Task: estimate the HSE06 ΔSCF result for a Si atom (bonded to 3 O at 1.60 to 1.65 Å and 1 Si at 2.58 Å; 1.4 Å from the defect's centre; 3.4 Å into the amorphous SiO2 from the interface) at an O vacancy (charge 0; 3.1 Å into the amorphous SiO2 from the interface) in a stack of amorphous Hf0.5Zr0.5O2/amorphous SiO2 heterostructure (remark: atoms' shifts narrowly missed their lab check; one small model of the interface; the frozen core made Si's shifts 12% too large in test molecules).
Answer: Si 2p binding energy shift relative to the average inside the defect-free amorphous SiO2 -0.38 eV